First-principles data

Calculations on RuIr2Co [Pmmm, no. 47] (120° spiral magnetic order) with DFT (PBEsol) yield an avg. NN distance rNN of 2.601 angstrom. Calculations on GdPtPO [P4/nmm] with PBEsol+SOC yield a net spin moment of 1.7 μ_B/atom. With rVV10, we obtain for C5H9NO3S [P1] a frequency of the lowest Γ-point optical mode (negative values denote imaginary frequencies) of 72.03 cm-1. Calculations on YAg2Si2 [I4/mmm, no. 139] with WC yield a mean density of states in a window of roughly ±0.2 eV centred on EF of 0.214 states/eV per atom.